rock salt YAs in Fm-3m was studied in anisotropic Eliashberg theory in r2SCAN, where its superconducting temperature by anisotropic Eliashberg theory in r2SCAN, with any correction for spin-orbit coupling equals 0.0 K.
Within r2SCAN, ZrGeSb in P4/nmm is found to have a volume of 21.2 Å³ per atom.
The (20-21) surface of Sc2BiP in P63/mmc was studied in r2SCAN+rVV10, where its surface energy equals 1.12 J/m².
Within r2SCAN+rVV10, Ti2(PO4)2(SO4) in Pc is found to have a net magnetic moment of 0.00 μB per atom.
Within r2SCAN+U, BaV3O8 in P21/m is found to have a formation energy of -2.67 eV per atom.
Within isotropic Eliashberg theory in r2SCAN, NiZr4P in P4/mcc is found to have a superconducting temperature by isotropic Eliashberg theory in r2SCAN, with any correction for spin-orbit coupling of 2.4 K.
Within r2SCAN, from the elastic constants, La4O4S3 in Amm2 is found to have a longitudinal sound speed of a polycrystal of 5.03 km/s, a shear sound speed of a polycrystal of 2.65 km/s and a Debye temperature from the elastic constants of 321 K.
kesterite SnZnAg2Te4 was studied in r2SCAN, where its lattice thermal conductivity in its best direction at 300 K by the Boltzmann equation in r2SCAN equals 1.70 W/(m K).
Within r2SCAN+rVV10, TlNdTe4 in P4/nbm is found to have a volume of 34.1 Å³ per atom.
CdHgPCl in Pmma was studied in r2SCAN+rVV10, where its lattice thermal conductivity along a at 300 K by the Boltzmann equation in r2SCAN equals 2.03 W/(m K), its lattice thermal conductivity along b at 300 K by the Boltzmann equation in r2SCAN equals 2.18 W/(m K), its lattice thermal conductivity along c at 300 K by the Boltzmann equation in r2SCAN equals 0.74 W/(m K), its free path beyond which half of the heat is carried at 300 K by the Boltzmann equation in r2SCAN equals 16.9 nm, its mean lattice thermal conductivity with one isotope of each element at 300 K by the Boltzmann equation in r2SCAN equals 1.67 W/(m K) and its share of the heat-carrying phonons' scattering that is by four-phonon collisions at 300 K by the Boltzmann equation in r2SCAN equals 20.4 %.
Ta4CN3 in Pm-3m was studied in r2SCAN, where its spin polarisation of the current, negative for the minority spin equals 0.00 %, its lowest plasma frequency of any direction equals 9.66 eV, its highest plasma frequency of any direction equals 9.66 eV, its resistivity times mean free path equals 5.4 10⁻¹⁶ Ω m², its resistivity times mean free path, along the best axis equals 5.4 10⁻¹⁶ Ω m² and its resistivity times mean free path, along the worst axis equals 5.4 10⁻¹⁶ Ω m².
SnCdCu2Te2Se2 in Fmm2 was studied in r2SCAN+rVV10 (remark: without scattering by electrons), where its lattice thermal conductivity along a at 300 K by the Boltzmann equation in r2SCAN equals 4.45 W/(m K), its lattice thermal conductivity along b at 300 K by the Boltzmann equation in r2SCAN equals 4.20 W/(m K), its lattice thermal conductivity along c at 300 K by the Boltzmann equation in r2SCAN equals 3.47 W/(m K), its mean lattice thermal conductivity with one isotope of each element at 300 K by the Boltzmann equation in r2SCAN equals 4.08 W/(m K) and its lattice thermal conductivity in its best direction at 300 K by the Boltzmann equation in r2SCAN equals 4.45 W/(m K).
Within r2SCAN, Y3Pd4 in R-3 is found to have a product of λ and the phonons' mean square energy of 31.7 meV² and a logarithmic mean energy of the phonons that couple in r2SCAN of 9.0 meV.
zircon-type ThSiO4 was studied in DD-RSH-CAM with spin-orbit coupling, where its calculated band gap equals 8.72 eV.
Cr5Mo in Cmmm was studied in r2SCAN, where its volume equals 13.3 Å³ per atom.
V2FeO6 in C2/m was studied in HSE06, where its volume equals 13.2 Å³ per atom.
In the lab, SnO2 (P42/mnm) shows an electron mass of 0.3 m_e (density-of-states). SnO2 in P-3m1 was studied in r2SCAN+rVV10, without spin-orbit coupling, over all directions, where its mean electron effective mass equals 0.30 electron masses.
Cu2HgO4 in I41/a was studied in r2SCAN+U, where its bulk modulus equals 142 GPa.
Pt6NbZr in P4/mmm was studied in r2SCAN, where its formation energy equals -0.82 eV per atom.
Within r2SCAN+rVV10, PbPo in Fm-3m is found to have a lattice thermal conductivity in its best direction at 300 K by the Boltzmann equation in r2SCAN of 1.77 W/(m K) and a rise in the lattice thermal conductivity in r2SCAN with dispersion forces at 300 K with one isotope of each element of 0.02 %.
Within Eliashberg theory (on r2SCAN's linear response, with PBEsol's spin-orbit correction), Ta3SiN in Cmcm is found to have a coherence length without defects in r2SCAN, with any correction for spin-orbit coupling of 184 nm, a product of λ and the phonons' mean square energy in r2SCAN, with any correction for spin-orbit coupling of 469 meV² and a logarithmic mean energy of the phonons that couple in r2SCAN, with any correction for spin-orbit coupling of 19.2 meV.
Within Boltzmann equation in r2SCAN, AlCuTeS in I212121 (temperature: 300) is found to have a mean lattice thermal conductivity in r2SCAN at 300 K of 3.97 W/(m K), a lattice thermal conductivity in its worst direction at 300 K by the Boltzmann equation in r2SCAN of 3.87 W/(m K), a ratio of the best direction's lattice thermal conductivity to the worst's at 300 K by the Boltzmann equation in r2SCAN of 1.06, a mean width of the phonons, as a share of their frequency, at 300 K by the Boltzmann equation in r2SCAN of 3.82 % and a share of the lattice thermal conductivity that is tunnelling between modes at 300 K by the Boltzmann equation in r2SCAN of 2.79 %.
Within AMSET without the carriers' screening of phonons (r2SCAN's bands fitted to HSE06's, with spin-orbit coupling), K2Sb4S7 in C2/c is found to have a share of polar phonons in the pure crystal's scattering of electrons at 600 K of 91 %, a ratio of the best axis's peak power factor with electrons at 600 K by AMSET to the worst axis's at that doping of 105.6, a peak power factor with electrons at 600 K by AMSET along the best axis of 10.3 μW/(cm K²), a conductivity with 10¹⁹ electrons per cm³ at 600 K by AMSET of 9 S/cm and a mobility with 10¹⁹ electrons per cm³ at 600 K by AMSET of 6 cm²/(V s).
Within r2SCAN+U, FeSr3Si2O8 in Pmc21 is found to have a formation energy of -2.99 eV per atom.
Within r2SCAN+rVV10, RuAgSn4 in I422 is found to have a formation energy of 0.01 eV per atom.
Within r2SCAN+rVV10, HgLa3O in Imma is found to have a volume of 25.5 Å³ per atom.
Within r2SCANh, HgCu2SiTeS3 in Cm is found to have a formation energy of -0.42 eV per atom.
Within a photodiode's simulation (drift-diffusion, with HSE06's gap and carriers and r2SCAN+rVV10's spectrum), 2H-WS2 in P63/mmc (remark: for evenly absorbed light, since the calculation absorbs none) is found to have a photodiode bandwidth of 88.11 GHz and a saturation current density of 45061.9 A/cm².
Within r2SCAN+U, Ba3CrSe5 in P63/mcm is found to have a shear modulus of 21 GPa and a Young's modulus of 54 GPa.
Hf2In4C5 in R-3m was studied in r2SCAN, where its shear modulus equals 76 GPa and its Young's modulus equals 192 GPa.
Within Ziman's formula (on r2SCAN's electron-phonon coupling, with PBEsol's spin-orbit correction), PdTeSe in P-3m1 (spin-orbit: if heavy) is found to have a rise of the phonon-limited resistivity with temperature at 300 K in r2SCAN, with any correction for spin-orbit coupling of 0.348 % per K.
Ba2NiWO6 in Fm-3m was studied in r2SCAN+U, where its lowest optical vibration at Γ equals 124 cm⁻¹.